DFT results

Q: What does DFT (PBEsol) give for Ga4C3 (R-3m, rhombohedral) (remark: doubtful: the gap is so narrow that the bands may be inverted)?
A: The hole mass (harmonic mean over directions) is 0.365 m_e.

Q: What does DFT (PBEsol) give for Co2AgNaO4 (C2/m, monoclinic) (remark: doubtful)?
A: The hole mass (harmonic mean over directions) is 3.297 m_e.

Q: What does DFT (PBE) give for GaAgKCsF6 (F-43m, cubic) (remark: doubtful)?
A: The hole mass (harmonic mean over directions) is 2.311 m_e.

Task: estimate the DFT (PBE) result for Y2In2AlN5 (Imm2) (remark: doubtful).
Answer: hole mass (harmonic mean over directions) 0.563 m_e

Q: What does rSCAN give for Bi2AgS3Br (P21/m, monoclinic)?
A: The hole mass (harmonic mean over directions) is 0.559 m_e.

Task: estimate the r2SCAN meta-GGA result for ordered Sn0.5Ge0.5S (Pmc21, orthorhombic).
Answer: hole mass (harmonic mean over directions) 0.603 m_e

Task: estimate the r2SCAN meta-GGA result for Ti2Li4SiGeO10 (P-4m2, tetragonal).
Answer: hole mass (harmonic mean over directions) 1.553 m_e

Q: What does r2SCAN+rVV10 give for a sheet of chromium(III) oxychloride (Pmmn, orthorhombic) (thickness 1 layer)?
A: The hole mass (harmonic mean over directions) is 0.856 m_e and the largest spin moment on one atom is 2.912 μB.

Task: estimate the DFT (PBE) result for Al2AsSb (Pmn21).
Answer: hole mass (harmonic mean over directions) 0.344 m_e, shear modulus (Hill average) 33.56 GPa, Young's modulus (Hill average) 84.16 GPa, Poisson's ratio (Hill average) 0.254, Vickers hardness (empirical estimate) 5.067 GPa and longitudinal speed of sound in a polycrystal 5.111 km/s

Task: estimate the rVV10 result for a sheet of ordered W0.5Mo0.5O3 (Pmn21, orthorhombic) (3L).
Answer: hole mass (harmonic mean over directions) 1.230 m_e

Q: What does DFT-LDA give for a sheet of 3R-WS2 (R3m) (2 layers)?
A: The hole mass (harmonic mean over directions) is 0.995 m_e.

Q: What does r2SCAN meta-GGA give for Ca3S2Se (P-6m2, hexagonal)?
A: The hole mass (harmonic mean over directions) is 0.740 m_e.

Q: What does r2SCAN+D3(BJ) give for a sheet of InTeI (P21/c, monoclinic) (2L)?
A: The hole mass (harmonic mean over directions) is 1.859 m_e.

Task: estimate the PBEsol+D3(BJ) result for a sheet of BiSbTe3 (R3m) (3 layers).
Answer: hole mass (harmonic mean over directions) 0.559 m_e

Q: What does vdW-DF-cx give for a sheet of 3R-gallium(II) selenide (thickness 1 layer)?
A: The hole mass (harmonic mean over directions) is 3.149 m_e.

Task: estimate the DFT-LDA result for a sheet of AgScP2S6 (P-31c, trigonal) (2L) (remark: doubtful: the k-points may have missed a band edge, or a crossing of bands).
Answer: hole mass (harmonic mean over directions) 1.551 m_e